| compound | system | method | remark | result |
|---|---|---|---|---|
| the reaction Mo(N(CH3)2)4* → Mo(CH3NCH2)(N(CH3)2)3* + H* on Mo(110) precovered with 11.4 Si per nm² | 1.75 nm² cell | rev-vdW-DF2 | - | C-H distance in the transition state (breaking bond) 1.53 Å; magnitude of the transition state's imaginary frequency (rigid slab) 610 cm-1; net Bader charge on the adsorbate in the transition state 0.30 e; zero-point correction to the forward barrier -0.16 eV |
| isolated F⁰–Co⁰ atom pair | lowest electronic state found, positive if the Co end is positive | scalar-relativistic r²SCAN | - | dipole moment (0.125 Å apart) -0.19 D; dipole moment (0.15 Å apart) -0.40 D; dipole moment (0.2 Å apart) 0.07 D; dipole moment (0.25 Å apart) 2.47 D; dipole moment (0.3 Å apart) 1.87 D; dipole moment (0.35 Å apart) 1.24 D |
| otherwise hydrogen-covered (110) surface of silicon | reaction SiCl3* + H* → SiCl2* + HCl(g) (elimination from an adsorbed fragment; the group's Cl leaves with the other site's H, and its Si atom bonds to that site) at two bonded surface atoms (Ge-SiCl3 and Ge-H), 1.25 nm² cell | rev-vdW-DF2//r²SCAN+rVV10 | not checked against measurements; the saddle may be that of another motion | activation barrier 2.33 eV; reverse barrier (from the adsorbed products) 0.29 eV |
| m-HfO2 | Co at an interstitial site (Co_i), in its lowest form at each charge | DD-r²SCAN | not checked against measurements | relaxation volume (charge +2, Fermi level at the valence band top) 5.1 Å³; relaxation volume (charge +2, Fermi level at the conduction band bottom) 7.6 Å³ |